{"formula": "ordered Mg0.25Zn0.75O(010) slab", "sg": "Amm2, no. 38", "case": "thickness t = 11.7 Å", "xc": "DFT (PBEsol)", "remark": "doubtful: the cell's symmetry or starting geometry may have kept it from a lower structure", "surface energy σ [J m⁻²]": 2.82}
{"formula": "Al2AsGaSb2(100) slab", "sg": "Imm2, no. 44", "case": "thickness t = 8.6 Å", "xc": "PBE+D3", "remark": "doubtful: it includes the strain energy of another functional's geometry", "surface energy σ [J m⁻²]": 0.72}
{"formula": "ordered In0.2Ga0.8As(11-20) slab", "sg": "R3m, no. 160", "case": "thickness t = 4.1 Å", "xc": "PET-OMat-S (machine-learned potential)", "surface energy σ [J m⁻²]": 0.41}
{"formula": "GePdPtSi(100) slab", "sg": "Pmn21, no. 31", "case": "thickness t = 3.6 Å", "xc": "optB88-vdW", "remark": "doubtful: it includes the strain energy of another functional's geometry", "surface energy σ [J m⁻²]": 1.11}
{"formula": "MoNaOS(11-20) slab", "sg": "R3m, no. 160", "case": "thickness t = 6.1 Å", "xc": "PET-MAD-S 1.6 (machine-learned potential)", "remark": "doubtful: the cells may differ in a second way, such as a distortion that only some of them made, so their differences needn't come from the stated change", "surface energy σ [J m⁻²]": 0.38}
{"formula": "InN3ScY(110) slab", "sg": "I4mm, no. 107", "case": "thickness t = 9.5 Å", "xc": "PET-MAD-S 1.6+D3(BJ) (machine-learned potential)", "surface energy σ [J m⁻²]": 1.30}
{"formula": "L10 GaMn(110) slab", "sg": "P4/mmm, no. 123", "case": "thickness t = 7.7 Å", "xc": "AM05", "remark": "doubtful: it includes the strain energy of another functional's geometry", "surface energy σ [J m⁻²]": 1.85}
{"formula": "N2SiZn(11-20) slab", "sg": "P3m1, no. 156", "case": "thickness t = 9.2 Å", "xc": "MACE-MPA-0+D3(BJ) (machine-learned potential)", "surface energy σ [J m⁻²]": 1.39}
{"formula": "Pd4Se(001) slab", "sg": "P-421c, no. 114", "case": "thickness t = 8.5 Å", "xc": "DFT (PBEsol)", "surface energy σ [J m⁻²]": 1.42}
{"formula": "HfN2Nb(11-20) slab", "sg": "P-3m1, no. 164", "case": "thickness t = 6.0 Å", "xc": "PET-OMat-S (machine-learned potential)", "surface energy σ [J m⁻²]": 2.03}
{"formula": "TiSiC2", "sg": "P63mc", "case": "(11-20) surface, 6.4 Å film", "xc": "PW91", "remark": "doubtful: it includes the strain energy of another functional's geometry", "surface energy σ [J m⁻²]": 2.08}
{"formula": "C2Na2Pt(11-20) slab", "sg": "P-3m1, no. 164", "case": "thickness t = 4.5 Å", "xc": "DFT (PBE)", "surface energy σ [J m⁻²]": 0.38}
{"formula": "BCo3(010) slab", "sg": "Pnma, no. 62", "case": "thickness t = 9.8 Å", "xc": "SevenNet-l3i5 (machine-learned potential)", "surface energy σ [J m⁻²]": 2.88}
{"formula": "rock salt BrRb(110) slab", "sg": "Fm-3m, no. 225", "case": "thickness t = 7.3 Å", "xc": "MACE-MPA-0 (machine-learned potential)", "surface energy σ [J m⁻²]": 0.27}
{"formula": "AlInO3(11-20) slab", "sg": "R3c, no. 161", "case": "thickness t = 10.4 Å", "xc": "PBE+D3(BJ)", "remark": "doubtful: it includes the strain energy of another functional's geometry", "surface energy σ [J m⁻²]": 1.59}
{"formula": "TiPd2Zn", "sg": "P4/mmm", "case": "(110) surface, 4.6 Å film", "xc": "DFT (PBE)", "remark": "doubtful: it includes the strain energy of another functional's geometry", "surface energy σ [J m⁻²]": 1.34}
{"formula": "cotunnite F2Sr(010) slab", "case": "thickness t = 7.5 Å", "xc": "DFT (PBEsol)", "surface energy σ [J m⁻²]": 0.58, "measured": "F2Sr (fluorite, Fm-3m): surface energy 0.356 J/m² (controlled cleavage)"}
{"formula": "Cd3S2Se(11-20) slab", "sg": "P3m1, no. 156", "case": "thickness t = 4.3 Å", "xc": "PET-MAD-S 1.6 (machine-learned potential)", "surface energy σ [J m⁻²]": 0.35}
{"formula": "Au2Ag", "sg": "P-3m1", "case": "(0001) surface, 7.0 Å film", "xc": "SevenNet-0 (machine-learned potential)", "surface energy σ [J m⁻²]": 0.52}
{"formula": "AgLi2(11-20) slab", "sg": "R3m, no. 160", "case": "thickness t = 7.4 Å", "xc": "DFT (PBEsol)", "remark": "doubtful: it includes the strain energy of another functional's geometry", "surface energy σ [J m⁻²]": 0.61}
{"formula": "N2ScY(100) slab", "sg": "P4/nmm, no. 129", "case": "thickness t = 8.4 Å", "xc": "r2SCAN meta-GGA", "surface energy σ [J m⁻²]": 2.57}
{"formula": "CeCoFeP2(100) slab", "sg": "I-4m2, no. 119", "case": "thickness t = 3.7 Å", "xc": "DFT (PBE)", "remark": "doubtful", "surface energy σ [J m⁻²]": 1.54}
{"formula": "Ga3Al2P2As3", "sg": "R3m", "case": "(11-20) surface, 4.0 Å film", "xc": "DFT (PBE)", "surface energy σ [J m⁻²]": 0.52}
{"formula": "HfO4Sr2(010) slab", "sg": "Pbam, no. 55", "case": "thickness t = 5.2 Å", "xc": "PET-OMat-S+D3(BJ) (machine-learned potential)", "surface energy σ [J m⁻²]": 1.44}
{"formula": "CoCuNi(110) slab", "sg": "I4mm, no. 107", "case": "thickness t = 3.5 Å", "xc": "DFT (PBEsol)", "surface energy σ [J m⁻²]": 2.41}
{"formula": "CaGa(100) slab", "sg": "Cmcm, no. 63", "case": "thickness t = 7.9 Å", "xc": "DFT (PBE)", "remark": "doubtful: it includes the strain energy of another functional's geometry", "surface energy σ [J m⁻²]": 0.72}
{"formula": "w-BN(11-20) slab", "case": "thickness t = 12.8 Å", "xc": "non-SCC DFTB+LJ (tight binding)", "surface energy σ [J m⁻²]": 1.49}
{"formula": "ordered WSi1.5Ge0.5(010) slab", "sg": "Amm2, no. 38", "case": "thickness t = 6.9 Å", "xc": "optB86b-vdW", "remark": "doubtful: it includes the strain energy of another functional's geometry", "surface energy σ [J m⁻²]": 2.40}
{"formula": "NiAs-type PtSb(10-10) slab", "sg": "P63/mmc, no. 194", "case": "thickness t = 7.3 Å", "xc": "DFT (PBE)", "surface energy σ [J m⁻²]": 0.58}
{"formula": "Mo2NbW(010) slab", "sg": "Cmm2, no. 35", "case": "thickness t = 4.5 Å", "xc": "PET-MAD-S 1.6 (machine-learned potential)", "surface energy σ [J m⁻²]": 2.80}
{"formula": "3C-Ag(001) slab", "case": "thickness t = 10.1 Å", "xc": "EAM (force field)", "surface energy σ [J m⁻²]": 0.94, "measured": "Ag (Fm-3m): mean surface energy 1.14 J/m² (crystal-vapour)"}
{"formula": "V", "sg": "Im-3m", "case": "(311) surface, 6.8 Å film", "xc": "DFT (PBEsol)", "remark": "doubtful: it includes the strain energy of another functional's geometry", "surface energy σ [J m⁻²]": 2.91, "measured": "V (bcc, Im-3m): mean surface energy 2.5 J/m²"}